| crystal | symmetry | system | expt. | functional | remark | energy of formation [eV/atom] |
|---|---|---|---|---|---|---|
| VNbN | P3m1 | - | - | MACE-MPA-0 (machine-learned potential) | - | -0.8 |
| monoclinic MoMgPb2O6 | C2/m | - | - | GGA-PBE | - | -1.8 |
| Zr2Si3C4Ge | R3m | - | - | DFT-LDA | - | 0.0 |
| orthorhombic InB3N4 | Pmm2 | - | - | MACE-MPA-0 (machine-learned potential) | doubtful: it includes the strain energy of another functional's geometry | -0.2 |
| tetragonal zinc indate | I4/mmm | - | - | AM05 | doubtful: it includes the strain energy of another functional's geometry | -1.1 |
| tetragonal Ni4YP2 | P42/mnm | - | - | GGA-PBE | - | -0.8 |
| Na3Ag3O2I2 | P-4m2 | - | - | GGA-PBEsol | - | -0.8 |
| tetragonal BaCsClI2 | P4/mmm | - | - | DFT-LDA | doubtful: it includes the strain energy of another functional's geometry | -2.2 |
| Ag3SI | R3 | - | - | PET-MAD-S 1.6 (machine-learned potential) | - | -0.2 |
| trigonal NiCoPCl | P3m1 | - | - | PET-OMat-S (machine-learned potential) | - | -0.2 |
| NbTa3Si4 | Pmmm | - | - | GGA-PBEsol | - | -0.3 |
| HfMoN2 | P-3m1 | - | - | GGA-PBEsol | - | -1.1 |
| rutile germanium(IV) oxide | - | initially in the rutile phase | formation enthalpy = -580.2 kJ/mol (crII, 298.15 K) | MACE-MPA-0 (machine-learned potential) | - | -1.8 |
| trigonal WMoS2Se2 | P3m1 | - | - | PBE+D3(BJ) | - | -0.8 |
| tetragonal InBi2N3 | I4/mmm | - | - | PET-OMAD-S (machine-learned potential) | - | 0.5 |
| tetragonal Co6FeMn | P4/mmm | - | - | PET-OMat-S (machine-learned potential) | - | 0.0 |
| trigonal VZr2CN2 | P-3m1 | - | - | GGA-PBE | doubtful | -1.2 |
| trigonal WV2TaCN3 | P3m1 | - | - | r²SCAN+rVV10 | doubtful: it includes the strain energy of another functional's geometry | -0.8 |
| monoclinic ordered RuGe0.25Si0.75 | Pm | - | - | GGA-PBE | doubtful: it includes the strain energy of another functional's geometry | -0.5 |
| orthorhombic molybdic anhydride | Cmcm | - | MoO3 (Pnma): formation enthalpy = -755.3 kJ/mol (298 K) | SCAN | doubtful: it includes the strain energy of another functional's geometry | -2.1 |
| monoclinic In2Mg3GeO8 | Cm | - | - | GGA-PBEsol | - | -2.2 |
| tetragonal MgBaPCl | P4/nmm | - | - | RPBE | - | -1.4 |
| AgZn | R-3m | - | AgZn (phase not stated): formation enthalpy = -14.2 kJ/mol (298 K) | GGA-PBEsol | - | 0.0 |
| AgCuIn | I4mm | - | - | MACE-MPA-0 (machine-learned potential) | - | 0.0 |